First-principles data

## AlCl* → Al* + Cl* on Mo(321)
harmonic transition-state theory on r2SCAN+rVV10//rev-vdW-DF2 results
remark: the same calculation in rev-vdW-DF2 missed its lab check on barriers
log10 of the forward rate constant in s⁻¹ (200 °C): 11.3
log10 of the forward rate constant in s⁻¹ (300 °C): 11.5
log10 of the forward rate constant in s⁻¹ (400 °C): 11.6
log10 of the backward rate constant in s⁻¹ (300 °C, per site at unit coverages): 7.2
log10 of the reaction probability per collision from the gas (300 °C): 0.0

## CF2C(O)CHC(CF3)O(ads) → CF3C(O)CHC(CF)O(ads) + F(ads) on the Ru(0001) surface
harmonic transition-state theory on optB88-vdW//rev-vdW-DF2 results
remark: the same calculation in rev-vdW-DF2 missed its lab check on barriers
log10 of the forward rate constant in s⁻¹ (200 °C): 8.6
log10 of the forward rate constant in s⁻¹ (300 °C): 9.3
log10 of the forward rate constant in s⁻¹ (400 °C): 9.8
log10 of the backward rate constant in s⁻¹ (300 °C, per site at unit coverages): 4.7

## the reaction NH2* + O* → NH* + OH* on Ir(111)
harmonic transition-state theory on optB88-vdW//rev-vdW-DF2 results
remark: the same calculation in rev-vdW-DF2 missed its lab check on barriers
log10 of the forward rate constant in s⁻¹ (200 °C, per site at unit coverages): 2.8
log10 of the forward rate constant in s⁻¹ (300 °C, per site at unit coverages): 4.6
log10 of the forward rate constant in s⁻¹ (400 °C, per site at unit coverages): 5.9
log10 of the backward rate constant in s⁻¹ (300 °C, per site at unit coverages): 4.6

## the reaction Rh(acac)2* + H* → Rh(acac)* + Hacac* on Rh(111), Hacac: acetylacetone (enol), acac: acetylacetonate
harmonic transition-state theory on RPBE//rev-vdW-DF2 results
remark: only an estimate, as no saddle converged
log10 of the forward rate constant in s⁻¹ (200 °C, per site at unit coverages): 2.4
log10 of the forward rate constant in s⁻¹ (300 °C, per site at unit coverages): 4.7
log10 of the forward rate constant in s⁻¹ (400 °C, per site at unit coverages): 6.4
log10 of the backward rate constant in s⁻¹ (300 °C, per site at unit coverages): 6.8